DFT results

ScZn11 in I41/amd was studied in r2SCAN, where its DOS at E_F equals 0.22 per eV per atom.
Ag2BaBi2 in P21/m was studied in r2SCAN+rVV10, where its DOS at E_F equals 0.38 per eV per atom.
Ag2BiF6 in Pmn21 was studied in r2SCAN, where its DOS at E_F equals 0.24 per eV per atom.
Cu2La3Zn9 in Immm was studied in r2SCAN, where its DOS at E_F equals 0.53 per eV per atom.